DFT results

PBEsol gives TiN: the TiN(001) surface with 1 N, 1 O and 2 H added, structure 8fda52 an E − E_start of -0.43 eV.

PBEsol predicts that CdTe: CdTe with 2 Cl added and 3 Te removed, in charge state +2, structure e3283b has an E − E_start of 0.03 eV.